First-principles data

crystal; space group; functional; remark; result
In7 La3 Zn4; C2/m, #12; r2SCAN; -; "Fermi-level DOS projected onto La 5d orbitals (per eV per La atom) 0.79; Fermi-level DOS projected onto La 4f orbitals (per eV per La atom) 0.10; Fermi-level DOS projected onto Zn 3d orbitals (per eV per Zn atom) 0.010; Fermi-level DOS projected onto In 5s orbitals (per eV per In atom) 0.060; Fermi-level DOS projected onto In 5p orbitals (per eV per In atom) 0.26"
In1 Rh4 Sc2 Zn1; P4/mmm, #123; r2SCAN; -; "free-carrier plasma frequency 4.33 eV; rms electron group velocity at EF 5.80 ×10⁵ m/s; bulk resistivity × electron mean free path 16.1 ×10⁻¹⁶ Ω m²; smallest principal plasma frequency 4.31 eV; maximum plasma energy ħω_p 4.36 eV; ρ × λ (best axis) 15.9 ×10⁻¹⁶ Ω m²"
Ba2Pd3As5; Ibam; r2SCAN; -; "free-carrier plasma frequency 2.70 eV; rms electron group velocity at EF 3.66 ×10⁵ m/s; bulk resistivity × electron mean free path 27.0 ×10⁻¹⁶ Ω m²; smallest principal plasma frequency 2.02 eV; maximum plasma energy ħω_p 3.40 eV; ρ × λ (best axis) 17.9 ×10⁻¹⁶ Ω m²"
Al2 Ge1 Sc1; P4/mmm, #123; r2SCAN; -; "principal component of the electric field gradient at the scandium site 0.18 ×10²¹ V/m²; EFG asymmetry (Sc) 0.00; magnitude of e²qQ/h at the Sc site 0.970 MHz; highest Sc NQR frequency 0.208 MHz; principal component of the electric field gradient at the aluminum site -1.67 ×10²¹ V/m²; EFG asymmetry (Al) 0.57"
Ge7 La3; Cmmm, #65; r2SCAN; -; "free-carrier plasma frequency 3.76 eV; rms electron group velocity at EF 5.45 ×10⁵ m/s; bulk resistivity × electron mean free path 21.0 ×10⁻¹⁶ Ω m²; smallest principal plasma frequency 2.29 eV; maximum plasma energy ħω_p 4.38 eV; ρ × λ (best axis) 15.2 ×10⁻¹⁶ Ω m²"
Au1 Pd5 Y2; I4/mmm, #139; r2SCAN; -; K0 138 GPa
CuV4Se8; F-43m; r2SCAN; -; "shear modulus μ 21.7 GPa; Young's modulus E 58.6 GPa; ν 0.35; density 5.66 g/cm3; K 65.9 GPa; universal anisotropy index (5G_V/GR + KV/KR − 6) 0.01"
F6 Sn1 Tl2 V1; Pmmn, #59; r2SCAN+U; -; "Curie transition temperature 0.67 K; mean-field critical temperature 1.3 K; asymptotic Curie temperature 1.3 K; bandwidth of spin-wave excitations 0.45 meV"
Cu1 Fe2 Pd3; P4/mmm, #123; r2SCAN; -; "principal component of the electric field gradient at the iron site 3.05 ×10²¹ V/m²; EFG asymmetry (Fe) 0.00; principal component of the electric field gradient at the copper site -0.49 ×10²¹ V/m²; EFG asymmetry (Cu) 0.00; magnitude of e²qQ/h at the Cu site 2.61 MHz; highest Cu NQR frequency 1.30 MHz"
Ca3CuAl3Ge2; P-62m; r2SCAN; -; "wavelength at the reflectance minimum 750 nm; reflectivity at the dip wavelength 52 %"
pilsenite (Bi4Te3); -; r2SCAN+rVV10; -; "bismuth 6s occupation number per atom 1.9; barycentre of the filled part of the Bi 6s band referenced to the Fermi energy -11.12 eV; bismuth 6p occupation number per atom 2.9; barycentre of the filled part of the Bi 6p band referenced to the Fermi energy -3.21 eV; tellurium 5s occupation number per atom 1.9; barycentre of the filled part of the Te 5s band referenced to the Fermi energy -11.55 eV"
Ag1 Ca3 F20 Hf3; P6_3/m, #176; r2SCAN; -; "principal component of the electric field gradient at the hafnium site 10.7 ×10²¹ V/m²; EFG asymmetry (Hf) 0.56; magnitude of e²qQ/h at the Hf site 872 MHz; highest Hf NQR frequency 181 MHz"
Cl2 H8 N4 Zn1; C2/m, #12; r2SCAN+rVV10; -; 46 component of the elastic stiffness tensor in Voigt notation 3.3 GPa
Ca3 Ge1 Si3 Sr1; Pmm2, #25; r2SCAN; -; "400–700 nm absorption cross section per volume of a sphere in water in the small-particle limit 9.8 μm²/μm³; 700–1350 nm absorption cross section per volume of a sphere in water in the small-particle limit 6.8 μm²/μm³"
CaRu2As2; I4/mmm; r2SCAN; metallic, and in good metals electrons carry most of the heat; "κe (Wiedemann–Franz, 300 K) 33 W m-1 K-1; bulk-to-shear modulus ratio 1.78; longitudinal wave velocity 5.03 km s⁻¹; transverse sound velocity 2.85 km s⁻¹; average speed of sound 3.17 km s⁻¹; Debye temperature 360 K; minimal lattice thermal conductivity (k_min) 0.87 W m-1 K-1"
Ba2 Co2 Cs1 F11; I-4m2, #119; r2SCAN+U; -; ΔHf -3.10 eV/atom
Ga1 In2 Mg8; C2/m, #12; r2SCAN; metallic, and in good metals electrons carry most of the heat; "bulk-to-shear modulus ratio 2.19; longitudinal wave velocity 4.58 km s⁻¹; transverse sound velocity 2.44 km s⁻¹; average speed of sound 2.73 km s⁻¹; Debye temperature 291 K; minimal lattice thermal conductivity (k_min) 0.68 W m-1 K-1"
Fe6 Ni1 Rh5; Immm, #71; r2SCAN; -; "minimum iron–nickel bond distance d_min 2.53 Å; minimum iron–rhodium bond distance d_min 2.55 Å"
Ag3 Ba2 In4 Pd1; P-4m2, #115; r2SCAN; -; density 7.28 g/cm3
MgCu4P3; P4/mmm; r2SCAN; -; mean atomic volume 14.1 Å³/atom
Ca5 Cr3 O13; P1, #1; r2SCAN+U; -; "minimum chromium–oxygen bond distance d_min 1.63 Å; minimum calcium–oxygen bond distance d_min 2.14 Å"
C22H10N8PtS8; P-1, #2; r2SCAN+rVV10 shifted to the HSE06 gap; -; "RI (long-wavelength limit) 2.49; clamped-ion dielectric permittivity ε(∞) 6.18; refractive index n (λ = 589 nm) 3.30; Δn(λ → ∞) 0.419; Δn(589 nm) 2.452; photon energy at which the direct absorption coefficient reaches 1 μm⁻¹ 0.88 eV"
Mo9 W2; C2/m, #12; r2SCAN; -; "tungsten 5d occupation number per atom 4.8; barycentre of the filled part of the W 5d band referenced to the Fermi energy -3.12 eV; molybdenum 4d occupation number per atom 5.2; barycentre of the filled part of the Mo 4d band referenced to the Fermi energy -3.02 eV"
technetium tribromide; Pmmn, #59; r2SCAN+rVV10; -; "mean Bader charge on technetium atoms 1.10 e; mean Bader charge on bromine atoms -0.37 e"